Computed values

Q: What does rev-vdW-DF2 give for Ta((CH3)3CN)(HN(CH3)2)(N(CH3)2)2(NH2) adsorbed on N-terminated ε-TaN(10-11)?
A: The longest carbon-nitrogen bond length in the adsorbate is 1.49 angstrom.

Task: estimate the rev-vdW-DF2 result for Mo((CH3)3CN)2(N(CH3)2)2 adsorbed on Mo/Si-terminated tetragonal MoSi2(110).
Answer: longest carbon-nitrogen bond length in the adsorbate 1.50 angstrom and intra-adsorbate C–H bond length 1.16 angstrom

Q: What does rev-vdW-DF2 give for CH3NCCH2 on the mixed aluminum/nickel-terminated NiAl (110) surface?
A: The longest carbon-nitrogen bond length in the adsorbate is 1.47 angstrom.

Q: What does rev-vdW-DF2 give for Mo(CH3C(CH2)(CH3)N)((CH3)3CN)(N(CH3)2)2 adsorbed on Mo(321) (remark: some starts fell apart, so it may be short-lived)?
A: The longest carbon-nitrogen bond length in the adsorbate is 1.50 angstrom.